Compound; Space group; System; Theory; Remark; Energy of H2S's fragments side by side in r2SCAN [eV]
Tm2Pd3In; P-3m1; (11-20) surface; r2SCAN; on (11−20), next to Pd and Tm; -2.26
PdPtBi2; P-3m1; (11-20) surface; r2SCAN; on (11−20), next to Pd and Pt; -0.95